NiAg2Al4 [I4mm]
functional: PET-OMat-S (machine-learned potential)
remark: doubtful: the cell is unstable against strain in DFT
C11: 135.9 GPa
C12: 84.26 GPa
C13: 80.13 GPa
C33: 120.5 GPa
C44: -117.2 GPa